First-principles data

Mg6Rh2Cu (space group P-3m1, no. 164) | r²SCAN | avg. Bader vol. (Mg) 6.5 Å^3 | avg. Bader vol. (Rh) 43.4 Å^3 | avg. Bader vol. (Cu) 23.6 Å^3